Computed values

[GGA-PBEsol] La2Pd2In (P4/mbm), r2SCAN structure: Sharvin conductance per unit area through the (001) plane = 0.396 ×10¹⁵ S/m², Sharvin conductance per unit area through the (100) plane = 0.393 ×10¹⁵ S/m², Sharvin conductance per unit area through the (110) plane = 0.387 ×10¹⁵ S/m², Sharvin conductance per unit area through the (101) plane = 0.412 ×10¹⁵ S/m², Sharvin conductance per unit area through the (111) plane = 0.416 ×10¹⁵ S/m²
[r²SCAN] GeNb3S6 (P63/mcm, hexagonal), r2SCAN structure: Sharvin conductance per unit area through the (0001) plane = 0.0675 ×10¹⁵ S/m², Sharvin conductance per unit area through the (10-10) plane = 0.267 ×10¹⁵ S/m², Sharvin conductance per unit area through the (11-20) plane = 0.267 ×10¹⁵ S/m², Sharvin conductance per unit area through the (10-11) plane = 0.252 ×10¹⁵ S/m²
[r²SCAN] TiNiSi-type SnPtLa (Pnma, orthorhombic), r2SCAN structure, axes b < a < c: Sharvin conductance per unit area through the (111) plane = 0.415 ×10¹⁵ S/m²
[r²SCAN] SrAg2Ge2 (I4/mmm), r2SCAN structure: Sharvin conductance per unit area through the (001) plane = 0.550 ×10¹⁵ S/m², Sharvin conductance per unit area through the (100) plane = 0.425 ×10¹⁵ S/m², Sharvin conductance per unit area through the (110) plane = 0.430 ×10¹⁵ S/m², Sharvin conductance per unit area through the (101) plane = 0.448 ×10¹⁵ S/m², Sharvin conductance per unit area through the (111) plane = 0.437 ×10¹⁵ S/m²
[LAK] Os3LuB2 (P6/mmm, hexagonal), r2SCAN structure: Sharvin conductance per unit area through the (0001) plane = 0.696 ×10¹⁵ S/m², Sharvin conductance per unit area through the (10-10) plane = 0.528 ×10¹⁵ S/m², Sharvin conductance per unit area through the (11-20) plane = 0.532 ×10¹⁵ S/m², Sharvin conductance per unit area through the (10-11) plane = 0.651 ×10¹⁵ S/m²
[GGA-PBEsol] C40 tantalum disilicide (P6222, hexagonal) (remark: not checked against measurements): Sharvin conductance per unit area through the (0001) plane = 0.355 ×10¹⁵ S/m², Sharvin conductance per unit area through the (10-10) plane = 0.371 ×10¹⁵ S/m², Sharvin conductance per unit area through the (11-20) plane = 0.383 ×10¹⁵ S/m², Sharvin conductance per unit area through the (10-11) plane = 0.396 ×10¹⁵ S/m², orientation-averaged ballistic conductance per unit area = 0.388 ×10¹⁵ S/m²
[LAK] Ru2SrP2 (I4/mmm, tetragonal), r2SCAN structure: Sharvin conductance per unit area through the (001) plane = 0.286 ×10¹⁵ S/m², Sharvin conductance per unit area through the (100) plane = 0.393 ×10¹⁵ S/m², Sharvin conductance per unit area through the (110) plane = 0.386 ×10¹⁵ S/m², Sharvin conductance per unit area through the (101) plane = 0.391 ×10¹⁵ S/m², Sharvin conductance per unit area through the (111) plane = 0.381 ×10¹⁵ S/m²
[HSE] Sc4NCl6 (Pbam, orthorhombic), r2SCAN structure, axes c < a < b: Sharvin conductance per unit area through the (111) plane = 0.292 ×10¹⁵ S/m²
[LAK] MoNi4 (I4/m), r2SCAN structure: Sharvin conductance per unit area through the (001) plane = 0.780 ×10¹⁵ S/m², Sharvin conductance per unit area through the (100) plane = 0.636 ×10¹⁵ S/m², Sharvin conductance per unit area through the (110) plane = 0.637 ×10¹⁵ S/m², Sharvin conductance per unit area through the (101) plane = 0.741 ×10¹⁵ S/m², Sharvin conductance per unit area through the (111) plane = 0.717 ×10¹⁵ S/m²
[LAK] BaAg5 (P6/mmm) (remark: not checked against measurements): Sharvin conductance per unit area through the (0001) plane = 0.676 ×10¹⁵ S/m², Sharvin conductance per unit area through the (10-10) plane = 0.372 ×10¹⁵ S/m², Sharvin conductance per unit area through the (11-20) plane = 0.392 ×10¹⁵ S/m², Sharvin conductance per unit area through the (10-11) plane = 0.580 ×10¹⁵ S/m², orientation-averaged ballistic conductance per unit area = 0.499 ×10¹⁵ S/m²
[r²SCAN] beta′-AgZn (Pm-3m) (remark: not checked against measurements): Sharvin conductance per unit area through the (001) plane = 0.921 ×10¹⁵ S/m², Sharvin conductance per unit area through the (110) plane = 0.899 ×10¹⁵ S/m², Sharvin conductance per unit area through the (111) plane = 0.953 ×10¹⁵ S/m², orientation-averaged ballistic conductance per unit area = 0.921 ×10¹⁵ S/m²
[HSE] PtLuP (P-6m2, hexagonal), r2SCAN structure (remark: the lattice has imaginary phonons at 295 K in one or more functionals): Sharvin conductance per unit area through the (0001) plane = 0.451 ×10¹⁵ S/m², Sharvin conductance per unit area through the (10-10) plane = 0.397 ×10¹⁵ S/m², Sharvin conductance per unit area through the (11-20) plane = 0.395 ×10¹⁵ S/m², Sharvin conductance per unit area through the (10-11) plane = 0.468 ×10¹⁵ S/m²
[LAK] V2CAs (P63/mmc, hexagonal), r2SCAN structure: Sharvin conductance per unit area through the (0001) plane = 0.772 ×10¹⁵ S/m², Sharvin conductance per unit area through the (10-10) plane = 0.575 ×10¹⁵ S/m², Sharvin conductance per unit area through the (11-20) plane = 0.572 ×10¹⁵ S/m², Sharvin conductance per unit area through the (10-11) plane = 0.584 ×10¹⁵ S/m²
[LAK] PtLu (Pnma, orthorhombic), r2SCAN structure, axes b < c < a: Sharvin conductance per unit area through the (111) plane = 0.503 ×10¹⁵ S/m²
[GGA-PBEsol] Cu4Lu3Ge4 (Immm, orthorhombic), r2SCAN structure, axes a < b < c: Sharvin conductance per unit area through the (111) plane = 0.306 ×10¹⁵ S/m²
[LAK] LaSn (Cmcm), r2SCAN structure, axes c < a < b: Sharvin conductance per unit area through the (001) plane = 0.524 ×10¹⁵ S/m², Sharvin conductance per unit area through the (100) plane = 0.141 ×10¹⁵ S/m², Sharvin conductance per unit area through the (010) plane = 0.242 ×10¹⁵ S/m², Sharvin conductance per unit area through the (110) plane = 0.158 ×10¹⁵ S/m², Sharvin conductance per unit area through the (101) plane = 0.394 ×10¹⁵ S/m², Sharvin conductance per unit area through the (011) plane = 0.495 ×10¹⁵ S/m²
[r²SCAN] HfRhGe (P-62m), r2SCAN structure: Sharvin conductance per unit area through the (0001) plane = 0.455 ×10¹⁵ S/m², Sharvin conductance per unit area through the (10-10) plane = 0.314 ×10¹⁵ S/m², Sharvin conductance per unit area through the (11-20) plane = 0.320 ×10¹⁵ S/m², Sharvin conductance per unit area through the (10-11) plane = 0.450 ×10¹⁵ S/m²
[r2SCAN + spin-orbit coupling] MgCu2-type Mo2Hf (remark: not checked against measurements): Sharvin conductance per unit area through the (001) plane = 0.611 ×10¹⁵ S/m², Sharvin conductance per unit area through the (110) plane = 0.618 ×10¹⁵ S/m², Sharvin conductance per unit area through the (111) plane = 0.604 ×10¹⁵ S/m², orientation-averaged ballistic conductance per unit area = 0.616 ×10¹⁵ S/m²
[r²SCAN] I (iodine) (Immm, orthorhombic), r2SCAN structure, axes a < b < c (remark: without dispersion, so weakly bound layers or chains may lie too far apart; the lattice has imaginary phonons at 295 K in one or more functionals): Sharvin conductance per unit area through the (111) plane = 0.608 ×10¹⁵ S/m²
[GGA-PBEsol] RhNbP (Pnma, orthorhombic), r2SCAN structure, axes b < a < c: Sharvin conductance per unit area through the (111) plane = 0.487 ×10¹⁵ S/m²
[r2SCAN + spin-orbit coupling] Ga3Rh (Cmcm, orthorhombic), r2SCAN structure, axes a < c < b: Sharvin conductance per unit area through the (001) plane = 0.491 ×10¹⁵ S/m², Sharvin conductance per unit area through the (100) plane = 0.372 ×10¹⁵ S/m², Sharvin conductance per unit area through the (010) plane = 0.495 ×10¹⁵ S/m², Sharvin conductance per unit area through the (110) plane = 0.409 ×10¹⁵ S/m², Sharvin conductance per unit area through the (101) plane = 0.402 ×10¹⁵ S/m², Sharvin conductance per unit area through the (011) plane = 0.476 ×10¹⁵ S/m²
[GGA-PBEsol] AgPt5Si (P4/mmm, tetragonal), r2SCAN structure: Sharvin conductance per unit area through the (001) plane = 0.871 ×10¹⁵ S/m², Sharvin conductance per unit area through the (100) plane = 0.915 ×10¹⁵ S/m², Sharvin conductance per unit area through the (110) plane = 0.894 ×10¹⁵ S/m², Sharvin conductance per unit area through the (101) plane = 0.940 ×10¹⁵ S/m², Sharvin conductance per unit area through the (111) plane = 0.891 ×10¹⁵ S/m²
[HSE] A15 Mo3Ge (remark: not checked against measurements): Sharvin conductance per unit area through the (001) plane = 0.816 ×10¹⁵ S/m², Sharvin conductance per unit area through the (110) plane = 0.782 ×10¹⁵ S/m², Sharvin conductance per unit area through the (111) plane = 0.784 ×10¹⁵ S/m², orientation-averaged ballistic conductance per unit area = 0.794 ×10¹⁵ S/m²
[r²SCAN] Ni4LuB (P6/mmm, hexagonal), r2SCAN structure: Sharvin conductance per unit area through the (0001) plane = 0.660 ×10¹⁵ S/m², Sharvin conductance per unit area through the (10-10) plane = 0.366 ×10¹⁵ S/m², Sharvin conductance per unit area through the (11-20) plane = 0.369 ×10¹⁵ S/m², Sharvin conductance per unit area through the (10-11) plane = 0.509 ×10¹⁵ S/m²
[TASK] CrB-type calcium monosilicide (remark: not checked against measurements): Sharvin conductance per unit area through the (001) plane = 0.251 ×10¹⁵ S/m², Sharvin conductance per unit area through the (100) plane = 0.179 ×10¹⁵ S/m², Sharvin conductance per unit area through the (010) plane = 0.127 ×10¹⁵ S/m², Sharvin conductance per unit area through the (110) plane = 0.177 ×10¹⁵ S/m², Sharvin conductance per unit area through the (101) plane = 0.226 ×10¹⁵ S/m², Sharvin conductance per unit area through the (011) plane = 0.239 ×10¹⁵ S/m²
[HSE] Ga2Mg (Pbam, orthorhombic), r2SCAN structure, axes c < a < b: Sharvin conductance per unit area through the (001) plane = 0.535 ×10¹⁵ S/m², Sharvin conductance per unit area through the (100) plane = 0.407 ×10¹⁵ S/m², Sharvin conductance per unit area through the (010) plane = 0.273 ×10¹⁵ S/m², Sharvin conductance per unit area through the (110) plane = 0.395 ×10¹⁵ S/m², Sharvin conductance per unit area through the (101) plane = 0.516 ×10¹⁵ S/m², Sharvin conductance per unit area through the (011) plane = 0.529 ×10¹⁵ S/m²
[HSE] permingeatite (Cu3SbSe4), r2SCAN structure (remark: its Fermi surface is small, so slight doping could change this greatly): Sharvin conductance per unit area through the (001) plane = 0.0150 ×10¹⁵ S/m², Sharvin conductance per unit area through the (100) plane = 0.0168 ×10¹⁵ S/m², Sharvin conductance per unit area through the (110) plane = 0.0171 ×10¹⁵ S/m², Sharvin conductance per unit area through the (101) plane = 0.0167 ×10¹⁵ S/m², Sharvin conductance per unit area through the (111) plane = 0.0168 ×10¹⁵ S/m²
[r²SCAN] Be12Co (I4/mmm, tetragonal), r2SCAN structure: Sharvin conductance per unit area through the (001) plane = 0.374 ×10¹⁵ S/m², Sharvin conductance per unit area through the (100) plane = 0.362 ×10¹⁵ S/m², Sharvin conductance per unit area through the (110) plane = 0.356 ×10¹⁵ S/m², Sharvin conductance per unit area through the (101) plane = 0.387 ×10¹⁵ S/m², Sharvin conductance per unit area through the (111) plane = 0.393 ×10¹⁵ S/m²
[LAK] TaRuSi (Ima2), r2SCAN structure, axes c < a < b: Sharvin conductance per unit area through the (111) plane = 0.306 ×10¹⁵ S/m²
[r2SCAN + spin-orbit coupling] hexagonal tungsten carbide (P-6m2, hexagonal) (remark: not checked against measurements): Sharvin conductance per unit area through the (0001) plane = 0.204 ×10¹⁵ S/m², Sharvin conductance per unit area through the (10-10) plane = 0.238 ×10¹⁵ S/m², Sharvin conductance per unit area through the (11-20) plane = 0.238 ×10¹⁵ S/m², Sharvin conductance per unit area through the (10-11) plane = 0.242 ×10¹⁵ S/m², orientation-averaged ballistic conductance per unit area = 0.238 ×10¹⁵ S/m²
[HSE] Cd2PdLa (Cmcm, orthorhombic), r2SCAN structure, axes a < c < b: Sharvin conductance per unit area through the (001) plane = 0.307 ×10¹⁵ S/m², Sharvin conductance per unit area through the (100) plane = 0.445 ×10¹⁵ S/m², Sharvin conductance per unit area through the (010) plane = 0.209 ×10¹⁵ S/m², Sharvin conductance per unit area through the (110) plane = 0.423 ×10¹⁵ S/m², Sharvin conductance per unit area through the (101) plane = 0.424 ×10¹⁵ S/m², Sharvin conductance per unit area through the (011) plane = 0.282 ×10¹⁵ S/m²
[LAK] koutekite (Cu5As2), r2SCAN structure, axes c < a < b: Sharvin conductance per unit area through the (001) plane = 0.519 ×10¹⁵ S/m², Sharvin conductance per unit area through the (100) plane = 0.527 ×10¹⁵ S/m², Sharvin conductance per unit area through the (010) plane = 0.513 ×10¹⁵ S/m², Sharvin conductance per unit area through the (110) plane = 0.527 ×10¹⁵ S/m², Sharvin conductance per unit area through the (101) plane = 0.530 ×10¹⁵ S/m², Sharvin conductance per unit area through the (011) plane = 0.512 ×10¹⁵ S/m²